Simulation summary

When one impact of a neutral 25 eV Cl atom on bare (-111)-oriented monoclinic HfO2 surface (incident along the normal, on a line that passes 0.80 Å from O 1.2 Å below the top and 1.59 Å from Hf 1.2 Å below the top, slab at 0 K) is calculated with r²SCAN molecular dynamics (remark: not checked against measurements; one trajectory, not a mean), the relaxed depth of the Cl that stays (below the host's highest atom, negative above it) is -0.300 Å, the number of the slab's bonds left broken (between the atoms that remain, after relaxing) is 3 and the number of new bonds in the slab (between the atoms that remain, after relaxing) is 2.